Calculated properties

We ran HSE on Pb4Sn4S4TeSe3 [Cm] (remark: doubtful: it includes the strain energy of another functional's geometry) and found that its energy relative to the composition-weighted average of PbSnSSe and PbSnSTe in their R-3m forms is -2.175 meV/atom.